Simulation summary

Crystal, Case, Theory, Remark, "σ over samples of min E_f + Em (long-range), charge +2 [eV]"
O vacancy in a-InGaZnO4 (quench rate 3 K/ps), "EF at the CBM, referenced to ½O2", HSE06 (relaxed in HSE06), a learned potential made the glass; not checked against measurements, 0.18